Compound  Space group  System  Functional  Calculated Eg [eV]
ordered Mg0.5Cd0.25Hg0.25Te  #8  -1.5% biaxial strain in the (001) plane  HSE06@PBE  1.79